## AgAs2Ba2Li [P-6m2]
PBEsol results
stiffness matrix element C13: 26.33 GPa
stiffness matrix element C33: 63.73 GPa
stiffness matrix element C44: 30.41 GPa
Poisson's ratio from the Hill-averaged bulk and shear moduli: 0.223
polycrystalline longitudinal sound velocity: 3.954 km s⁻¹
transverse wave speed c_T in a polycrystalline solid: 2.361 km s⁻¹

## BaLaCoO4 [I4mm]
PBEsol results
stiffness matrix element C13: 86.31 GPa
stiffness matrix element C33: 118.8 GPa
stiffness matrix element C44: 65.81 GPa
maximum local spin moment: 1.887 μ_B
Poisson's ratio from the Hill-averaged bulk and shear moduli: 0.291
polycrystalline longitudinal sound velocity: 5.325 km s⁻¹